r²SCAN+rVV10 gives ZrRhCoTe6 (P-31m) a magnetization M of 0.0 μB per atom.
r²SCAN+rVV10 predicts that Ge3As4 (P4/nmm) has a magnetization M of 0.0 μB per atom.
r²SCAN gives ScMoN3 (C2/m) a magnetization M of 0.0 μB per atom.
r²SCAN+U predicts that CsFeO2 (P213) has a magnetization M of 0.0 μB per atom.
r²SCANh gives ordered Be2GaGe1.5Si0.5N5 (P2) a magnetization M of 0.0 μB per atom.
r²SCAN predicts that GaMn3B (Pm-3m) has a magnetization M of 1.9 μB per atom.
r²SCAN+rVV10 predicts that Ru2HfTe6 (Pbca) has a magnetization M of 0.0 μB per atom.
HSE06 predicts that K3OsNb2O12B2 (Ima2) has a magnetization M of 0.0 μB per atom.
r²SCAN predicts that W3Ge2 (P4/mbm) has a magnetization M of 0.0 μB per atom.
r²SCAN predicts that VNbAs2 (P2_1/m) has a magnetization M of 0.0 μB per atom.
r²SCAN gives Ca3ZnO (Pm-3m) a magnetization M of 0.0 μB per atom.
r²SCAN+rVV10 predicts that tetraphosphorus pentasulfide (P2_12_12_1) has a magnetization M of 0.0 μB per atom.
r²SCAN predicts that ZrSrSi (Pmmn) (remark: the magnetic order is undecided) has a magnetization M of 0.0 μB per atom.
vdW-DF-cx gives gallium selenide (I-4) a magnetization M of 0.0 μB per atom.
r²SCAN predicts that BiTlO4 (P2_1/c) has a magnetization M of 0.0 μB per atom.
r²SCAN+rVV10 predicts that Al4As2Se3 (P4_2/mcm) has a magnetization M of 0.0 μB per atom.
r²SCAN+rVV10 predicts that aluminum monoselenide (P6_3/mmc) has a magnetization M of 0.0 μB per atom.
r²SCAN gives ZnFe3 (Fm-3m) a magnetization M of 2.0 μB per atom.
r²SCAN gives Be19N12S (P6_3/mmc) a magnetization M of 0.0 μB per atom.
r²SCAN+rVV10 gives IrO(AsO4) (P212121) a magnetization M of 0.0 μB per atom.
r²SCAN+rVV10 gives Ba2AsO4F (Pbcm) a magnetization M of 0.0 μB per atom.
r²SCAN+rVV10 predicts that bismuth sulfide (R-3m) has a magnetization M of 0.0 μB per atom.
r²SCAN+U+rVV10 gives SnZrGeO6 (Pca2_1) a magnetization M of 0.0 μB per atom.
r²SCAN gives Fe2BaGeSe6 (P-1) a magnetization M of 0.0 μB per atom.
r²SCAN predicts that NbB6 (R-3m) has a magnetization M of 0.0 μB per atom.
r²SCAN+rVV10 predicts that Ga2OC2N4 (P-3) has a magnetization M of 0.0 μB per atom.
r²SCAN gives MnMgEr4 (F-43m) (remark: 4f moments left out) a magnetization M of 0.3 μB per atom.
r²SCAN+rVV10 predicts that MoY2O6 (P-42_1m) has a magnetization M of 0.0 μB per atom.
r²SCAN+rVV10 predicts that ordered In0.2Al0.8As (I-4m2) has a magnetization M of 0.0 μB per atom.
r²SCAN predicts that Mn3Te4 (P-43m) has a magnetization M of 1.9 μB per atom.
r²SCAN predicts that TiCrO4 (P2_1/c) has a magnetization M of 0.3 μB per atom.
r²SCAN gives Na2GeS3 (Cmc2_1) a magnetization M of 0.0 μB per atom.